DFT (PBEsol) predicts that Na2ScPS4 (space group No. 10) has a transverse speed of sound in a polycrystal of 3.712 km/s and an elastic Debye temperature of 459.0 K.

HSE06 hybrid DFT gives Ta4NbMo2 (space group Cmmm) a transverse speed of sound in a polycrystal of 1.901 km/s and an elastic Debye temperature of 245.7 K.

DFT (PBEsol) gives Be4CdSSe4 (space group No. 44) a transverse speed of sound in a polycrystal of 3.063 km/s and an elastic Debye temperature of 385.3 K.

SevenNet-l3i5 (machine-learned potential) predicts that BaYLiAg (space group No. 139) has a transverse speed of sound in a polycrystal of 1.439 km/s and an elastic Debye temperature of 152.2 K.